DFT results

compound, space group, system, functional, remark, result
Sr2CdO3, Immm, "(100) facet, 10.6-Å-thick slab", r2SCAN, -, ionization energy 3.7 eV
MoIr2Al, P4/mmm, "silver-on-iridium substitution (Ag_Ir), 1 out of 16", HSE06, -, average DOS within approximately ±0.4 eV of the Fermi level 0.277 states/eV per atom
Pt3Zn2, P4/mmm, "(110) facet, 7.9-Å-thick slab", LDA, doubtful: it includes the strain energy of another functional's geometry, surface energy 2.4 J m-2
ZnSnAsSb, Cc, "(010) facet, 4.3-Å-thick slab", HSE06, -, "computed direct gap Eg,dir 1.504 eV"
alpha-Sr2CrO4, I4/mmm, "(001) facet, 12.6-Å-thick slab", r2SCAN, -, workfunction 3.1 eV
Hf2TaS3Te3, -, "phosphorus-on-tellurium substitution (P_Te) (site 2 of 3) in a sheet, 1 out of 9", HSE06, -, average DOS within approximately ±0.4 eV of the Fermi level 0.243 states/eV per atom
tetragonal KN3, -, -, LDA, -, computed energy band gap 3.9 eV
Sr3P2, P-3m1, "neutral missing strontium atom (v_Sr) (12-fold site), periodic cell with 30 atoms", WC, "doubtful: the moment doesn't fit the electron count, so bands are partly filled on this k-mesh", total spin magnetic moment of the cell 1.194 Bohr magnetons; max. atomic spin moment ms 0.036 Bohr magnetons